Simulation summary

According to r2SCAN+rVV10, the (100) facet of Ag3TaTe2Se2 [Cmm2] (outermost layer Te, subsurface a half layer of Ag and AgTaSe2) has an outward shift δz of outer Te atoms with respect to mid-slab of -0.26 Å.